Calculated properties

According to LAK on r²SCAN geometries, an H atom (of a hydroxyl; nearest O at 0.975 and 1.99 Å; its O has Ga at 2.01 Å (which has 4 O), Zn at 2.09 Å (5 O), In at 2.23 Å (5 O)) at an O vacancy holding two H (charge +2; as one H on metal and a hydroxyl; the missing O was bonded to 2 In, 1 Ga and 1 Zn; nearest metals Ga at 1.7 Å, Zn at 2.2 Å, In at 2.3 Å, In at 2.3 Å and In at 3.7 Å) in amorphous InGaZnO4 (cooled at 270 K/ps) (remark: such values missed their lab check, which had only other elements; a learned potential made the glass) has a quadrupole coupling C_Q of ²H of 0.267 MHz and a field-gradient asymmetry η of 0.01.